Calculated properties

In6PAs5 (P3m1) by DFT (r2SCAN) → theoretical band gap 0.25 eV
orthorhombic TiS2 (titanium disulfide) (#61) by hybrid DFT (HSE06) → theoretical band gap 1.19 eV [experiment: TiS2 (1T, P-3m1): band gap 0.17 eV]